The reaction Al* + F* + SiI4(g) → AlI* + SiFI3(g) at a top Al atom (originally bonded to 4 F and 2 O) on amorphous form of AlOF (surface: rebuilt, cell area: 1.39 nm²) was studied in RPBE//r2SCAN+rVV10 (remark: not checked against measurements; one site of one small amorphous model), where its reaction energy of the ligand's uptake equals 0.16 eV.
benzene adsorbed on Ru(0001), with a full layer of H in fcc hollows (undissociated, 0.99 molecules/nm²) was studied in r2SCAN+rVV10, where its net Bader charge on the adsorbate equals 0.03 e and its work function change on adsorption equals -0.22 eV.
Within r2SCAN+rVV10, the reaction C4H12NSi* + H2 → C4H13NSi + H* at a full inhibitor layer of bis(dimethylamino)dimethylsilane (bound by SiMe2(NMe2)2 + H* → SiC4H12N* + C2H7N; 2.3 per nm²) on hydroxylated m-ZrO2(-111) surface (4.5 bridging OH/nm²) (A = 1.33 nm² per cell) is found to have a lower bound on the transition state's imaginary frequency of 449 cm-1 and a zero-point correction to the transition-state energy (relative to the separated reactants) of 0.14 eV.
An inhibitor layer of acetic acid (bound by AcOH → C2H3O2* + ½ H2) on bare Cu(111) (1.48 nm² cell, 0.7 molecules per nm²) was studied in r2SCAN+rVV10, where its work function equals 4.63 eV.